La3Al2Sn2 [Immm], (100) slab, film 11.0 angstroms in thickness; PBEsol; electronic density of states near the Fermi level (within about 0.2 eV) 1.009 states/eV per atom
Zr3NbBi, (001)-cut slab, roughly 11 angstroms thick, using the ordered phase's crystallographic axes; LDA; electronic density of states near the Fermi level (within about 0.2 eV) 1.302 states/eV per atom
La6InSn2 [P-62m], (10-10) slab, film 15.0 angstroms in thickness; r2SCAN; electronic density of states near the Fermi level (within about 0.2 eV) 1.417 states/eV per atom
Mg3Ir2Ag, (110)-cut slab, ~11 Å thick, indexed on the ordered crystal's axes, outermost Ag replaced by Pd; PBEsol; electronic density of states near the Fermi level (within about 0.2 eV) 0.513 states/eV per atom
Sr2O5I [C2]; MS0; electronic density of states near the Fermi level (within about 0.2 eV) 0.436 states/eV per atom
Co3Pt4Cu [P4/mmm], (110) surface, 7.6 Å film; HSE06 (remark: doubtful: the cells may be in different spin or electronic states, so their differences needn't come from the stated change); electronic density of states near the Fermi level (within about 0.2 eV) 0.320 states/eV per atom; degree of spin polarisation around EF -27.15 %; largest local magnetic moment (spin contribution) 2.583 Bohr magnetons
Ba2PtCu [R3m]; PBEsol; electronic density of states near the Fermi level (within about 0.2 eV) 0.909 states/eV per atom; shear modulus (VRH average) 7.42 GPa; polycrystalline Young's modulus (Hill) 19.79 GPa; elastic constant C11 54.78 GPa; elastic constant C12 25.67 GPa; elastic constant C13 6.35 GPa
Nb2W5 [R-3m], (0001) slab, film 19.3 angstroms in thickness; r2SCAN; electronic density of states near the Fermi level (within about 0.2 eV) 0.616 states/eV per atom
RuIr [P-6m2], (11-20) surface, 5.4 Å film; rev-vdW-DF2; electronic density of states near the Fermi level (within about 0.2 eV) 1.433 states/eV per atom
Au6Ag5Sn [C2/m], (010) slab, film 13.1 angstroms in thickness; vdW-DF-C09; electronic density of states near the Fermi level (within about 0.2 eV) 0.280 states/eV per atom
LaSnSe [I4/mmm], (100) slab, film 6.3 angstroms in thickness; LDA; electronic density of states near the Fermi level (within about 0.2 eV) 0.586 states/eV per atom
SnGe3 [Imm2], (010) surface, 20.5 Å film, hydrogen-capped; r2SCAN; electronic density of states near the Fermi level (within about 0.2 eV) 0.024 states/eV per atom
Ca3Mg2Al7, (100)-cut slab, ~14 Å thick, indexed on the ordered crystal's axes, outermost Al replaced by Sn; SCAN+rVV10 (remark: doubtful: a label or description may not fit the structure that was computed); electronic density of states near the Fermi level (within about 0.2 eV) 0.391 states/eV per atom
BaMgPt2Al [I-4m2], (100) surface, 6.4 Å film; r2SCAN+SOC; electronic density of states near the Fermi level (within about 0.2 eV) 0.430 states/eV per atom
HfPd6Zn5 [Cmmm], (010) slab, film 6.0 angstroms in thickness; r2SCAN; electronic density of states near the Fermi level (within about 0.2 eV) 0.584 states/eV per atom
CrRu2 [C2/m], (100) slab, film 13.9 angstroms in thickness; HSEsol; electronic density of states near the Fermi level (within about 0.2 eV) 0.739 states/eV per atom
MnAl4, (110)-cut slab, film thickness ~9 Å, {210}-oriented with respect to the parent cubic axes, In in place of the outermost Al; r2SCAN; electronic density of states near the Fermi level (within about 0.2 eV) 0.476 states/eV per atom; degree of spin polarisation around EF -19.49 %; largest local magnetic moment (spin contribution) 2.820 Bohr magnetons
Be4B [P4/nmm], (100) slab, film 5.0 angstroms in thickness; BEEF-vdW; electronic density of states near the Fermi level (within about 0.2 eV) 0.236 states/eV per atom
HfIn2, (010)-cut slab, thickness ~14 Å, Sn replacing the outermost In atoms; WC; electronic density of states near the Fermi level (within about 0.2 eV) 0.477 states/eV per atom
BaRh2In [R-3m], (11-20) slab, film 4.6 angstroms in thickness; r2SCAN+SOC; electronic density of states near the Fermi level (within about 0.2 eV) 0.973 states/eV per atom
RuIrCo3 [Imm2], (010) slab, film 3.5 angstroms in thickness; vdW-DF-cx; electronic density of states near the Fermi level (within about 0.2 eV) 1.789 states/eV per atom; degree of spin polarisation around EF -32.56 %; largest local magnetic moment (spin contribution) 1.474 Bohr magnetons
ZrCoC [P-62m], (10-10) surface, 10.3 Å film; PBEsol; electronic density of states near the Fermi level (within about 0.2 eV) 0.659 states/eV per atom; degree of spin polarisation around EF 6.29 %; largest local magnetic moment (spin contribution) 0.516 Bohr magnetons
Ta2S [P4/nmm], sheet, 2 layers; LDA; electronic density of states near the Fermi level (within about 0.2 eV) 0.591 states/eV per atom
LaO2 [P-1], (010) surface, 12.7 Å film; HSE06; electronic density of states near the Fermi level (within about 0.2 eV) 0.505 states/eV per atom